An F atom (bonded to 2 W of the surface; one of 3 alike) of the adsorbed product of the step WF4* → WF3* + F* (earlier: WF6 dissociates at its bond to F, then the fragment gives F to the face) on clean W(110) (θ = 0.88 nm⁻²) was studied in r2SCAN+rVV10 (remark: the product may have lower forms), where its shortest F–W bond length to the surface equals 2.10 Å, its d_max(F–W_surf) equals 2.12 Å and its perpendicular height above the outermost heavy atom of the adsorbate-free substrate equals 1.6 Å.